Simulation summary

crystal, symmetry, method, result, measured
Sr4BiNTe, "Cmcm, orthorhombic", r²SCAN+rVV10 shifted to the HSE06 gap, "static index of refraction (electronic only) 2.64; ε_∞ 6.98; n(589 nm) 3.07; optical anisotropy Δn in the long-wavelength limit 0.071; 589 nm birefringence 0.152; E_onset (direct absorption, α = 1/μm) 1.71 eV", -
ordered Na1.5Li0.5PaTe3, "C2/m, monoclinic", r²SCAN+rVV10 shifted to the HSE06 gap, "static index of refraction (electronic only) 2.44; ε_∞ 5.96; n(589 nm) 2.63; optical anisotropy Δn in the long-wavelength limit 0.134; 589 nm birefringence 0.186; E_onset (direct absorption, α = 1/μm) 2.26 eV", -
NaB(OH)4 (sodium tetrahydroxyborate), "P2_12_12_1, orthorhombic", r²SCAN shifted to the HSE06 gap, static index of refraction (electronic only) 1.49; ε_∞ 2.23; n(589 nm) 1.50; optical anisotropy Δn in the long-wavelength limit 0.012; 589 nm birefringence 0.012; ν_d 86, "NaB(OH)4 (P-1): refractive index 1.473 (at 589 nm, middle principal value)"
potassium sodium palladium hydride (KNaPdH4), "I-4m2, tetragonal", r²SCAN shifted to the HSE06 gap, static index of refraction (electronic only) 1.77; ε_∞ 3.15; n(589 nm) 1.84; optical anisotropy Δn in the long-wavelength limit 0.044; 589 nm birefringence 0.024; ν_d 15, -
LaEuGe2O7, "C2, monoclinic", r²SCAN shifted to the HSE06 gap, static index of refraction (electronic only) 1.74; ε_∞ 3.02; n(589 nm) 1.76; optical anisotropy Δn in the long-wavelength limit 0.048; 589 nm birefringence 0.050; ν_d 44, -
NaTl2InF6, Fm-3m, r²SCAN shifted to the HSE06 gap, "static index of refraction (electronic only) 1.72; ε_∞ 2.95; n(589 nm) 1.75; ν_d 34; E_onset (direct absorption, α = 1/μm) 5.49 eV; theoretical absorption edge offset above E_g 0.00 eV", -
C12H8Br2CuN2O5, P-1, r²SCAN+rVV10 shifted to the HSE06 gap, static index of refraction (electronic only) 1.76; ε_∞ 3.10; n(589 nm) 1.79; optical anisotropy Δn in the long-wavelength limit 0.300; 589 nm birefringence 0.323; ν_d 32, -
Tl2CuSbS4, "I-4, tetragonal", r²SCAN+rVV10 shifted to the HSE06 gap, "static index of refraction (electronic only) 2.93; ε_∞ 8.58; n(589 nm) 3.68; optical anisotropy Δn in the long-wavelength limit 0.374; 589 nm birefringence 0.241; E_onset (direct absorption, α = 1/μm) 1.65 eV", -
copper magnesium gallium sulfide (CuMg2GaS4), "I-42m, tetragonal", r²SCAN shifted to the HSE06 gap, static index of refraction (electronic only) 2.22; ε_∞ 4.92; n(589 nm) 2.32; optical anisotropy Δn in the long-wavelength limit 0.063; 589 nm birefringence 0.086; ν_d 14, -
lanthanum zinc tin oxide (La2ZnSnO6), "R-3, rhombohedral", r²SCAN shifted to the HSE06 gap, static index of refraction (electronic only) 2.05; ε_∞ 4.20; n(589 nm) 2.09; optical anisotropy Δn in the long-wavelength limit 0.077; 589 nm birefringence 0.081; ν_d 39, -
RbTmSeS, "R3m, rhombohedral", r²SCAN+rVV10 shifted to the HSE06 gap, static index of refraction (electronic only) 2.20; ε_∞ 4.86; n(589 nm) 2.32; optical anisotropy Δn in the long-wavelength limit 0.086; 589 nm birefringence 0.115; ν_d 14, -
CH2N4O, "P4_12_12, tetragonal", r²SCAN+rVV10 shifted to the HSE06 gap, static index of refraction (electronic only) 1.66; ε_∞ 2.77; n(589 nm) 1.69; optical anisotropy Δn in the long-wavelength limit 0.125; 589 nm birefringence 0.131; ν_d 43, -